First-principles data

With r2SCAN meta-GGA, we obtain for ZnSnPb₅Se₇ in R3m an atomic volume of 28 Å³/atom.
Calculations on Co₂IrRu₃Ta₂ in Pmm2 with r2SCAN meta-GGA yield an atomic volume of 14 Å³/atom.
With BEEF-vdW, we obtain for Mo₅NbTi in Fmm2 an atomic volume of 16 Å³/atom.
Calculations on Ge₈SiC₇ in P3m1 (pressure: 0.5 GPa) with r²SCAN+rVV10 yield an atomic volume of 14 Å³/atom.
With MACE-MPA-0 (machine-learned potential), we obtain for Ni4P2O9 in Pnma an atomic volume of 12 Å³/atom.
With PET-OMat-S (machine-learned potential), we obtain for MoTa₄Si₃C₈ in P3m1 an atomic volume of 13 Å³/atom.
With DFT (PBEsol), we obtain for Sn₃Ge₃Se₅Te in P4mm (under biaxial strain of -0.8% in the (001) plane) an atomic volume of 24 Å³/atom.
Calculations on FeIr3 in Pm-3m (-0.8% uniaxial strain along [001]) with DFT (PBEsol) yield an atomic volume of 13 Å³/atom.
Calculations on Ga₆InAs₇ in R3m with DFT (PBEsol) yield an atomic volume of 23 Å³/atom.
With PET-OMAD-S (machine-learned potential), we obtain for Ge₆SSe₄Te in Cm an atomic volume of 22 Å³/atom.
Calculations on Ru₂CuPt₂Co₂ in Pm with r2SCAN meta-GGA yield an atomic volume of 13 Å³/atom.
With DFT (PBEsol), we obtain for AgGa2PSe2 in I-4m2 an atomic volume of 23 Å³/atom.